First-principles data

At the LAK level, Sc4SbP2S (Cmmm) (remark: doubtful: it includes the strain energy of another functional's geometry) shows an energy of mixing from Sc4Sb3S and Sc4P3S in the Cmmm structure of 68.57 meV/atom.